Calculated properties

Compound; Symmetry; Case; Method; Remark; Result
hexagonal La2O3; P-3m1, No. 164; lanthanum–oxygen divacancy (V(La)–V(O)); HSE06 hybrid DFT; "the host may rearrange around v_La–v_O(+2); a lower state of v_La–v_O(+2) may be missing; the host may rearrange around v_La(0)"; binding energy of the complex for Fermi level at the host's own trapped hole's level (energy cost of separating the pair) 0.92 eV
zincblende SiGe; F-43m, No. 216; silicon divacancy (V(Si)–V(Si)), ordered arrangement of the alloy atoms; HSE06 hybrid DFT; "v_Si–v_Si(-2) can rearrange into a lower defect; v_Si–v_Si can rearrange into a lower defect"; binding energy of the complex for V(Si)′ + V(Si)′ → (V(Si)-V(Si))′′ (energy cost of separating the pair) 0.37 eV
alpha-quartz SiO2; P3221, No. 154; Ge-P pair (Ge(Si)–P(Si)); HSE06 hybrid DFT; -; "binding energy of the complex for Fermi energy at the valence band edge (energy cost of separating the pair) 0.08 eV; binding energy of the complex for Fermi energy at mid-gap (energy cost of separating the pair) 0.08 eV; binding energy of the complex for neutral pair from neutral constituents (energy cost of separating the pair) 0.81 eV"
indium gallium zinc oxide (InGaZnO4); P2/m, No. 10; Al-F pair (Al(Ga)–F(i)), ordered arrangement of the alloy atoms; HSE06 hybrid DFT; "Al_Ga–F_i can rearrange into a lower defect; F_i can rearrange into a lower defect"; "binding energy of the complex for Al(Ga)^× + F(i)^•• → (Al(Ga)-F(i))^•• (energy cost of separating the pair) 0.22 eV; binding energy of the complex for Al(Ga)^× + F(i)^× → (Al(Ga)-F(i))^× (energy cost of separating the pair) 0.22 eV; binding energy of the complex for Al(Ga)^× + F(i)′ → (Al(Ga)-F(i))′ (energy cost of separating the pair) 0.15 eV"
wurtzite GaN; P63mc; Sc on Ga's site next to interstitial Ga; r2SCAN meta-GGA; Sc_Ga–Ga_i(+1) has rearranged away from the named sites; binding energy of the complex for Sc(Ga)^× + Ga(i)^• → (Sc(Ga)-Ga(i))^• (energy cost of separating the pair) 0.45 eV
cubic Y2O3; Ia-3, No. 206; Ge-H pair (Ge(Y)–H(i)); r2SCAN meta-GGA; -; "binding energy of the complex for Ge(Y)^• + H(i)^• → (Ge(Y)-H(i))^•• (energy cost of separating the pair) 0.29 eV; binding energy of the complex for Ge(Y)^• + H(i)′ → (Ge(Y)-H(i))^× (energy cost of separating the pair) 0.64 eV; binding energy of the complex for Ge(Y)′ + H(i)′ → (Ge(Y)-H(i))′′ (energy cost of separating the pair) -0.10 eV"
2H-MoS2; P63/mmc, No. 194; F-W pair (F(S)–W(Mo)); HSE06 hybrid DFT; -; "binding energy of the complex for F(S)^• + W(Mo)^× → (F(S)-W(Mo))^• (energy cost of separating the pair) -0.06 eV; binding energy of the complex for F(S)^× + W(Mo)^× → (F(S)-W(Mo))^× (energy cost of separating the pair) -0.02 eV; binding energy of the complex for F(S)′ + W(Mo)^× → (F(S)-W(Mo))′ (energy cost of separating the pair) -0.04 eV"
zinc-blende CdTe; F-43m; Ga on Cd's site next to interstitial H; HSE06 hybrid DFT; -; "binding energy of the complex for Ga(Cd)^• + H(i)^• → (Ga(Cd)-H(i))^•• (energy cost of separating the pair) -0.33 eV; binding energy of the complex for Ga(Cd)^• + H(i)′ → (Ga(Cd)-H(i))^× (energy cost of separating the pair) 1.12 eV"
monoclinic ZrO2; P21/c; interstitial F next to interstitial F; r2SCAN meta-GGA; F_i can rearrange into a lower defect; binding energy of the complex for F(i)′ + F(i)′ → (F(i)-F(i))′′ (energy cost of separating the pair) -0.07 eV
o-HfO2; Pca21, No. 29; Mg-Sr pair (Mg(Hf)–Sr(Hf)); PBE0; the host may rearrange around Mg_Hf–Sr_Hf(-2); binding energy of the complex for Mg(Hf)′′ + Sr(Hf)^× → (Mg(Hf)-Sr(Hf))′′ (energy cost of separating the pair) 1.24 eV
bixbyite In2O3; -; Ge-W pair (Ge(In)–W(In)); r2SCAN meta-GGA; -; binding energy of the complex for Ge(In)^• + W(In)^••• → (Ge(In)-W(In))^•••• (energy cost of separating the pair) -0.77 eV
diamond cubic Si; Fd-3m; N on Si's site next to a vacancy of Si; HSE06 hybrid DFT; -; "binding energy of the complex for N(Si)^• + V(Si)^× → (N(Si)-V(Si))^• (energy cost of separating the pair) 2.15 eV; binding energy of the complex for N(Si)^× + V(Si)^× → (N(Si)-V(Si))^× (energy cost of separating the pair) 2.42 eV; binding energy of the complex for N(Si)^× + V(Si)′ → (N(Si)-V(Si))′ (energy cost of separating the pair) 2.35 eV"
HfZrO4; Pc; vacancy of O next to a vacancy of O, an ordered alloy; PBE0; -; "binding energy of the complex for V(O)^•• + V(O)^•• → (V(O)-V(O))^•••• (energy cost of separating the pair) -0.09 eV; binding energy of the complex for V(O)^• + V(O)^• → (V(O)-V(O))^•• (energy cost of separating the pair) 0.03 eV; binding energy of the complex for V(O)^× + V(O)^• → (V(O)-V(O))^• (energy cost of separating the pair) 0.06 eV; binding energy of the complex for V(O)^× + V(O)^× → (V(O)-V(O))^× (energy cost of separating the pair) 0.01 eV; binding energy of the complex for V(O)′ + V(O)′ → (V(O)-V(O))′′ (energy cost of separating the pair) 0.31 eV; binding energy of the complex for V(O)′′ + V(O)′′ → (V(O)-V(O))′′′′ (energy cost of separating the pair) 0.32 eV"
rutile SnO2; P42/mnm, No. 136; F-Ta pair (F(O)–Ta(Sn)); PBE0; -; binding energy of the complex for F(O)^• + Ta(Sn)^• → (F(O)-Ta(Sn))^•• (energy cost of separating the pair) -0.37 eV
β-Si3N4; -; C-O pair (C(Si)–O(N)); PBE0; the host may rearrange around O_N(0); binding energy of the complex for C(Si)^× + O(N)^× → (C(Si)-O(N))^× (energy cost of separating the pair) 2.68 eV
zircon-type ZrSiO4; -; F-N pair (F(O)–N(O)); PBE0; -; "binding energy of the complex for F(O)^• + N(O)^• → (F(O)-N(O))^•• (energy cost of separating the pair) -0.11 eV; binding energy of the complex for F(O)^• + N(O)^× → (F(O)-N(O))^• (energy cost of separating the pair) 0.22 eV; binding energy of the complex for F(O)^• + N(O)′ → (F(O)-N(O))^× (energy cost of separating the pair) 0.61 eV"